First-principles data

Ni₆Co₅Pt in Pm
functional: HSE06
theoretical Eg: 0.00 eV